r2SCAN on HSE06 geometries predicts that Cl on C's site next to a vacancy of Si in 4H-SiC in P63mc (4H polytype, charge +2, spin 3/2, on the hexagonal site of Si and the quasi-cubic site of C, about Cs symmetry, nucleus: C with 4 Si at 1.88 to 1.89 Å, 2.9 Å from the atom with the most spin, mean of 3 alike) (remark: a state with opposed spins is lower; the ground state is unsure; in a test radical the isotropic part was over 25% off the all-electron value) has an isotropic ¹³C hyperfine coupling constant of 6.79 MHz and a dipolar ¹³C hyperfine coupling constant T (A∥ = a_iso + 2T) of 1.67 MHz.